{"formula": "amorphous Ga-Zn mixed oxide with a molar Ga-to-Zn ratio of 5:1", "case": "O atom (bonded to 3 Ga; 3.04 Å from the defect) at interstitial H (charge -1; as H on metal; nearest metals Ga at 1.7 Å, Ga at 1.8 Å, Ga at 2.8 Å, Ga at 3.0 Å and Ga at 3.6 Å)", "xc": "r2SCAN", "remark": "such values missed their lab check; a learned potential made the glass; usually not the lowest form at this charge; includes a lasting rearrangement of the glass", "¹⁷O QCC (C_Q) [MHz]": 4.93, "quadrupolar asymmetry parameter ηQ": 0.52}
{"formula": "ferroelectric orthorhombic HfO₂", "case": "Si_{Hf}-Si_{Hf} complex, charge +1, spin 1/2, about C1 symmetry, nucleus: O with 1 Si at 1.76 Å and 2 Hf at 2.17 to 2.29 Å, 2.23 Å from the atom with the most spin", "xc": "r2SCAN on HSE06 geometries", "remark": "a lower, rearranged state exists; the electron may be partly the host's own", "electric quadrupole interaction constant eQV_zz/h of O-17 [MHz]": -2.79, "net spin within the atom's Voronoi cell [electrons]": 0.240}
{"formula": "magnesium oxide (MgO)", "sg": "Fm3̄m", "case": "Sc_{Mg}-B_{Mg} complex, charge -1, spin 1/2, about Cs symmetry, nucleus: O with 5 Mg at 1.96 to 2.06 Å, 2.73 Å from the atom with the most spin, mean of 2 alike", "xc": "r2SCAN on HSE06 geometries", "electric quadrupole interaction constant eQV_zz/h of O-17 [MHz]": 1.45, "net spin within the atom's Voronoi cell [electrons]": 0.038}
{"formula": "O3 adsorbed on bare Ge(111), with adatoms and rest atoms (2×2)", "case": "coverage 0.60 per nm², reacted: split into O2 (on Ge) and O (on Ge), 1 O-O bond opened", "xc": "HSE06-D3//r2SCAN+rVV10", "remark": "the same calculation in r2SCAN+rVV10 missed its lab check; other products may be lower", "energy change on reactive adsorption of the gas-phase molecule (negative if exothermic) [eV]": -6.50}
{"formula": "gaseous LaH(OMe)2", "case": "name: hydridodimethoxolanthanum", "xc": "binary-encounter-Bethe (BEB) theory on G0W0 levels//ωB97X-D3(BJ)", "remark": "not checked against measurements", "Maxwellian EII rate coefficient at kT_e = 2 eV [m³/s]": 8.9e-16, "Maxwellian EII rate coefficient at kT_e = 3 eV [m³/s]": 5.6e-15, "Maxwellian EII rate coefficient at kT_e = 5 eV [m³/s]": 2.9e-14, "Maxwellian EII rate coefficient at kT_e = 10 eV [m³/s]": 1.3e-13}
{"formula": "Sc-Al compound ScAl", "sg": "Pm3̄m", "case": "Zr dissolved, rich limits set by the pure elements or spontaneous vacancies, ignoring other compounds", "xc": "PBEsol on r2SCAN geometries", "remark": "the same calculation in r2SCAN missed its lab check; this route is in doubt", "Q (V_Sc mechanism, equilibrium, Sc-rich, from the most stable site) [eV]": 3.39, "equilibrium activation energy Q for diffusion via Sc vacancies in the Al-rich limit, measured from its lowest-energy site [eV]": 1.99}
{"formula": "oxygen vacancy with incorporated nitrogen near the interface between amorphous ZrO₂ and the amorphous SiO₂ beneath it", "case": "0.3 Å into the amorphous ZrO2 from interface 1", "xc": "HISS", "remark": "one site in one model; the passivant doesn't stay bonded at the defect; the defect moves or rebonds away from this site; includes a wider rearrangement of the stack; an unsure charge correction; the same calculation in HSE06 missed its lab check", "thermodynamic transition level ε(+5/+3) relative to the valence band maximum of amorphous ZrO₂ [eV]": 1.14}
{"formula": "atomic Cl on the (110) facet of CoAl terminated by both Al and Co, precovered with 5.5 C₂H₅ per square nanometre", "case": "0.91 nm² cell", "xc": "rev-vdW-DF2", "remark": "this method missed its lab check on clean surfaces; the layer rearranges into a higher form than its reference, and a lower one may exist; the search may have missed a lower arrangement of the layer", "E_ads (negative if bound) [eV]": -3.42, "change in adsorbate binding energy from the clean surface (positive = weakened, negative = strengthened) [eV]": 0.40}
{"formula": "monoclinic ZrO₂", "case": "V_{O}-Cl_{O} complex, charge +2, spin 1/2, on the O site with 3 Zr at a mean 2.09 Å and the O site with 3 Zr at a mean 2.09 Å, about C1 symmetry, nucleus: Zr with 6 O at 2.05 to 2.27 Å, with the most spin", "xc": "HSE06", "net spin within the atom's Voronoi cell [electrons]": 0.241, "s-orbital spin population in the atom's PAW sphere [electrons]": 0.018, "atomic p spin population ρp (PAW sphere) [electrons]": 0.006, "Nd↑ − Nd↓ in the atom's PAW sphere [electrons]": 0.104, "atomic f spin population ρf (PAW sphere) [electrons]": 0.001}
{"formula": "gaseous VCp(OH)", "case": "name: (cyclopentadienyl)(hydroxo)vanadium", "xc": "ωB97X-D3(BJ)", "V–C distance (center to ligand) [Å]": 2.273, "R_V–O [Å]": 1.806, "cyclopentadienyl–vanadium–oxygen angle [degrees]": 180}
{"formula": "bare (111)-oriented iridium surface", "case": "C atom (in C2H5; bonded to 3 H and C; one of 2 alike) of reacted GaEt3 (split into C2H5Ga (on Ir) and 2 × C2H5 (on Ir)), coverage 0.98 per nm²", "xc": "r2SCAN+rVV10", "remark": "other products may be lower", "d_min(C–H) [Å]": 1.09, "C-H bond length (max) [Å]": 1.10, "interatomic distance between bonded C atoms [Å]": 1.52, "perpendicular height above the outermost heavy atom of the adsorbate-free substrate [Å]": 3.0}
{"formula": "germanium interstitial in amorphous Ta₃N₅", "case": "charge +2, Fermi level at mid-gap, mean over cells' lowest sites", "xc": "DD-PBE0 on r2SCAN geometries", "remark": "not checked against measurements; a learned potential made the glass; charge or spin leaves the guest in some cells", "insertion energy relative to an isolated Ge atom [eV]": -4.48}
{"formula": "H-containing B_C complex near the SiO₂/4H-SiC(112̄0) interface", "case": "2.2 Å into the 4H-SiC from interface 1", "xc": "HSE06", "remark": "one site in one model", "total spin magnetic moment (q = 0) [μB]": 0.00}
{"formula": "outward diffusion of P at the Co/Si-terminated CoSi2(110) surface", "case": "1.2 P atoms/nm², from its most stable site 2.15 to 4.3 Å deep to that up to 2.15 Å deep", "xc": "rev-vdW-DF2", "remark": "not checked against measurements; the saddle leads to a state with a displaced host atom; not the effective barrier, as the route passes a lower minimum that would trap the atom", "saddle-point energy relative to the initial site, ZPE not included [eV]": 0.19}
{"formula": "ordered Mg₀.₁₂₅Zn₀.₈₇₅Se", "sg": "F4̄3m", "case": "W_{Zn}, an ordered alloy, on the 4b site with 4 Se neighbours at a mean 2.47 Å", "xc": "r2SCAN", "remark": "this charge state isn't settled", "dNN(W–Se) at q = +1 [Å]": 2.49, "off-center distance of the W dopant, charge state +1 [Å]": 0.14}
{"formula": "amorphous In-Zn mixed oxide with a molar In-to-Zn ratio of 1:5", "case": "12 non-hydroxyl O atoms (those within 4 Å of the defect) at interstitial H (charge -1; as a hydroxyl; nearest metals Zn at 2.3 Å, Zn at 2.5 Å, Zn at 2.5 Å, Zn at 2.5 Å and In at 2.8 Å)", "xc": "r2SCAN", "remark": "not checked against measurements; a learned potential made the glass; it may ionize in a larger cell; metals trap two of the electrons, and in HSE06 such forms are almost never as stable as charge +1; includes a lasting rearrangement of the glass; without the cell's charged background, about 0.2 eV higher per unit of positive charge", "average initial-state O 1s BE shift vs. the same atoms in the defect-free cell [eV]": -0.19}
{"formula": "second intermediate in the aqueous cleavage of the Si-Si bond of SiH2(OH)-Si(SiH3)2GeH3 (a cluster model of SiGe) by HF2⁻", "case": "3 further explicit waters, etchant at 1 mol/L, associative path; at this point: with the bond broken and a new group on the center", "xc": "ωB97M-V/SMD//B3LYP-D4", "IAO atomic charge at the Si centre [e]": 1.44, "partial charge on the leaving silicon from intrinsic atomic orbital analysis [e]": -0.50, "Si-F WBO (newly formed bond)": 0.60}
{"formula": "reaction Ni(CH2CHCH2)(Cp)* → Ni(CH2CHCH)(Cp)* + H* on Si-terminated NiSi2(111) precovered with 2.6 N(CH3)2 per nm²", "case": "1.15 nm² cell", "xc": "r2SCAN+rVV10//rev-vdW-DF2", "remark": "the same calculation in rev-vdW-DF2 missed its lab check on clean surfaces' barriers", "activation barrier relative to the adsorbed reactant [eV]": 1.46, "Ea,app (from the gas-phase reactant) [eV]": 0.01}
{"formula": "Rh(CHD)* → Rh(cyclo-CH₂CHCHCHCHCH)* + H* step on Rh(100)", "case": "chd: 1,3-cyclohexadiene", "xc": "harmonic transition-state theory on optB88-vdW//rev-vdW-DF2", "remark": "the same calculation in rev-vdW-DF2 missed its lab check on barriers", "log₁₀ of the forward rate constant kf (s⁻¹) at 200 °C": 5.3, "log₁₀ of the forward rate constant kf (s⁻¹) at 300 °C": 6.6, "log₁₀ of the forward rate constant kf (s⁻¹) at 400 °C": 7.6}
{"formula": "bare (111)-oriented aluminum surface", "case": "ordered monolayer of the sulfonic acid C18H38O3S (R-SO3H → RSO3* + ½ H2, R = octadecyl), 3.63 molecules per nm², 1 per cell", "xc": "optB88-vdW on rev-vdW-DF2 geometries", "remark": "this kind of calculation missed its lab check; such changes were mostly too negative; noisy by about 0.05 eV; a thicker slab binds a little more weakly", "Φ_coated − Φ_uncoated [eV]": -0.24}
{"formula": "monoclinic Ga₂O₃", "case": "V_{Ga}-S_{O} complex, charge -3, on the Ga site with 4 O at 1.84 to 1.87 Å, the Ga site with 4 O at 1.84 to 1.87 Å, the Ga site with 4 O at 1.84 to 1.87 Å and the O site with 3 Ga at 1.84 to 1.94 Å, atom: S with 2 Ga at 2.23 Å and 1 O at 2.88 Å, part of the defect", "xc": "HSE06 ΔSCF on r2SCAN geometries", "remark": "such values missed their lab check, which had only other elements", "ΔEB(S 2p) relative to S_O (q = 0) [eV]": -2.02}
{"formula": "Hf/Au(111) (single adatom, B step, triangular microfacet)", "xc": "r2SCAN+rVV10", "remark": "this method missed its lab check on barriers; it may sink or react before it hops", "activation energy for adatom hopping on the upper terrace [eV]": 0.088}
{"formula": "Ag diffusion along the coincidence interface of Rh(111) with Al-terminated α-Al₂O₃(0001)", "case": "matched at 3:1 surface cells, rotated by 30°, Al2O3 strained by -2.2% and -2.2%", "xc": "RPBE", "remark": "the same calculation in r2SCAN missed its lab check; an idealized interface; the cell's two interfaces act on each other across the thin layer", "Arrhenius activation energy for diffusion along [1̄01], including any point-defect formation term [eV]": 1.84, "Arrhenius activation energy for diffusion along [12̄1], including any point-defect formation term [eV]": 1.84, "activation energy in the easiest direction minus the bulk value [eV]": -1.37, "minimum Qgb plus segregation energy, relative to lattice diffusion [eV]": -1.75}
{"formula": "reaction Ta(cyclo[CCHCHCHCH])(CO)4* → Ta(CO)4* + cyclo[CCHCHCHCH]* on N-terminated ε-TaN(10-11)", "xc": "rev-vdW-DF2", "Ta-C bond length in the transition state (breaking bond) [Å]": 2.38, "magnitude of the TS imaginary frequency with the slab atoms held fixed [cm^-1]": 80, "net QTAIM charge on the adsorbate in the transition state [e]": -2.04, "ΔE_ZPE‡ for the forward reaction [eV]": -0.02}
{"formula": "α-cristobalite SiO2(101) with 4.9 single silanols per nm²", "case": "band of the Si-O stretch of OH bonded to Si (the higher in wavenumber of 2 such; one mode per cell) at the reacting site after the step Mg-O-H* + Hf(NMe2)4 → Mg-O-Hf(NMe2)3* + HNMe2 (earlier: MgCp2 binds at O-H and loses Cp as CpH, then H2O replaces the grafted group's Cp with OH, releasing CpH), 1.6 nm² cell", "xc": "PBEsol", "remark": "not checked against measurements; the product may have lower forms", "absolute IR intensity A per cell (E-field perpendicular to the surface) [km/mol]": 49}
{"formula": "clean AlAs(001) c(4×4)β", "case": "reaction PH3(g) → PH2* + H* (dissociative adsorption) at the two atoms of one dimer (bare As and bare As), the dimer is the middle one of its block, 1.28 nm² cell", "xc": "transition-state theory on rev-vdW-DF2//r2SCAN+rVV10", "remark": "r2SCAN+rVV10 missed its lab check on barriers", "log10(r/s⁻¹) per free site from the gas at 1 Torr and 400 °C": -8.6, "log10(r/s⁻¹) per free site from the gas at 1 Torr and 550 °C": -6.4, "log10(r/s⁻¹) per free site from the gas at 1 Torr and 700 °C": -4.8, "lg(k/s⁻¹) for passage over the barrier from the adsorbed state at 400 °C": -0.8}
{"formula": "gaseous GeCl2(NEt2)", "case": "name: dichloro(diethylamido)germanium", "xc": "binary-encounter-Bethe (BEB) theory on Hartree-Fock orbitals with an ωB97M-V threshold", "remark": "this method missed its lab check; its ionization threshold is unsure", "σ_max (total electron-impact ionization) [Å²]": 21.4}
{"formula": "the gas-phase reaction Mo(CO)5(CNMe) → Mo(CO)5 + CNMe", "case": "CNMe: methyl isocyanide", "xc": "ωB97M-V//PBE0-D3(BJ)", "remark": "this method missed its lab check", "Gibbs free energy of reaction at 700 K and 1 bar [kJ mol⁻¹]": 63}
{"formula": "gas-phase proton-transfer reaction Ta(OH)F₄ + H₂O → Ta(OH)₂F₃ + HF", "xc": "ωB97X-D3(BJ)", "singlet TS entropy relative to isolated reactants (T = 298 K, p = 1 bar) [J/(mol K)]": -148.9, "ZPE(TS) − ΣZPE(isolated reactants) for the singlet path [kJ mol⁻¹]": 6.0}
{"formula": "amorphous In-Ga mixed oxide with a molar In-to-Ga ratio of 3:1", "case": "In atom (bonded to 6 O at 2.12 to 2.29 Å), defect-free, quenched sample 6", "xc": "r2SCAN with semicore states", "remark": "such values missed their lab check, which had only other elements; a learned potential made the glass", "indium-115 quadrupolar coupling C_Q [MHz]": -182}
{"formula": "CHCHC adsorbed on Al-terminated D023-ZrAl3(110)", "xc": "RPBE//rev-vdW-DF2", "remark": "the same calculation in rev-vdW-DF2 missed its lab check", "formation energy ΔEf with respect to gaseous CH₄ and H₂ [eV]": 4.50}
{"formula": "Si(100)-p(2×2) (clean, buckled dimers)", "case": "band of the N-C stretch of CH2 bonded to C and N (mixed with the C-C stretch of CH3 bonded to C; the lower in wavenumber of 2 such; 2 modes per cell) at the reacting site after the step Hf(NEtMe)4 → Hf(NEtMe)3* + NEtMe*, 1.2 nm² cell", "xc": "rev-vdW-DF2", "remark": "the product may have lower forms", "d_avg of the bonds involved in the stretching mode [Å]": 1.484}